Computed values

LAK on r2SCAN geometries gives an O atom (bonded to 2 In, 1 Ga and 1 Zn; 2.55 Å from the defect) at an O vacancy (charge +2; the missing O was bonded to 1 In, 2 Ga and 1 Zn; nearest metals Ga at 2.1 Å, In at 2.2 Å, Ga at 2.3 Å, Zn at 2.4 Å and Ga at 3.6 Å) in amorphous InGaZnO4 (cooled at 270 K/ps) (remark: such values missed their lab check; a learned potential made the glass) a ¹⁷O C_Q of 1.51 MHz.